DFT results

cubic UCo4Al intermetallic (space group F-43m, cubic) by MACE-MPA-0 (machine-learned potential) → bulk modulus B 169 GPa
Hf2Se (space group P63/mmc) by PET-MAD-S 1.6 (machine-learned potential) → bulk modulus B 103 GPa
trigonal Cd6TeS5 (space group P31m, trigonal) by DFT-PBEsol → bulk modulus B 57 GPa
Mg2NiCu (space group Fm-3m) by MACE-MPA-0 (machine-learned potential) → bulk modulus B 73 GPa
monoclinic barium indium tin arsenide Ba2InSnAs (space group P21/m, monoclinic) by MACE-MPA-0 (machine-learned potential) → bulk modulus B 27 GPa
Ta5V3N6 (space group C2/m) by PET-OMat-S (machine-learned potential) → bulk modulus B 267 GPa
gamma-titanium monoaluminide (space group P4/mmm, tetragonal) by PET-OMAD-S (machine-learned potential) → bulk modulus B 107 GPa [lab value: TiAl (γ, P4/mmm): bulk modulus 110 GPa (298 K)]
tetragonal Nb2Ga intermetallic (space group I4/mmm, tetragonal), on the lattice of Nb2Sn by DFT-r2SCAN (remark: doubtful: differences from other cells or methods may come from unequal k-meshes, smearings or other settings) → bulk modulus B 99 GPa
hexagonal LiZrPd2 intermetallic (space group P63/mmc, hexagonal) by DFT-HSE06 → bulk modulus B 119 GPa
tetragonal lanthanum potassium fluoride LaKF4 (space group P4/mmm, tetragonal), on the lattice of LaAgF4 by DFT-r2SCAN → bulk modulus B 83 GPa
tetragonal Ti5In4Ga intermetallic (space group P4/mmm, tetragonal) by PET-OMat-S (machine-learned potential) → bulk modulus B 95 GPa
orthorhombic ScZnAlSn intermetallic (space group Pmmm, orthorhombic) by SevenNet-l3i5 (machine-learned potential) → bulk modulus B 67 GPa